Simulation summary

* amorphous SiO₂ with 4.1 OH/nm², band of the O-H stretch of weakly hydrogen-bonded OH bonded to Si (one mode per cell) at the reacting site after the step O-H* + O-Si(nPr)Cl2* → (O)2Si(nPr)Cl* + HCl (earlier: Si(nPr)Cl3 binds at O-H and loses Cl as HCl), 1.5 nm² cell: GGA-PBEsol (remark: one small patch, and a learned potential made the glass; the product may have lower forms) average length of the stretching bonds 0.977 Å